With mBEEF, we obtain for Cu2ZnHfSe4 (I-4) a ΔE_f of -0.67 eV/atom.

With DFT (PBEsol), we obtain for OsSi₄P₄ (P1, triclinic) an ε_s of 18.6.